With DFT-PBEsol, we obtain for Zr2MnCu (P4/mmm) a density of electronic states g(E) within roughly 0.2 eV on either side of the Fermi level of 0.896 states/eV per atom, a mean magnitude of the group velocity on the Fermi surface of 3.500 10⁵ m/s, a Hill shear modulus of 33.92 GPa, a Hill-averaged Young's modulus of 94.40 GPa, an elastic stiffness coefficient c$_{11}$ of 230.9 GPa and an elastic stiffness coefficient c$_{12}$ of 101.5 GPa.

With DFT-PBEsol, we obtain for a (1 0 0) slab of YNiP$_{2}$ (I$\bar{4}$m2) (5.7 Å thick film) a density of electronic states g(E) within roughly 0.2 eV on either side of the Fermi level of 0.547 states/eV per atom.

Calculations on a slab cut parallel to the (110) plane of LaIn (approximately 14 Å thick) with DFT-r2SCAN yield a density of electronic states g(E) within roughly 0.2 eV on either side of the Fermi level of 0.692 states/eV per atom.

With DFT-r2SCAN, we obtain for MgPt2Ga (P63/mmc) a density of electronic states g(E) within roughly 0.2 eV on either side of the Fermi level of 0.321 states/eV per atom.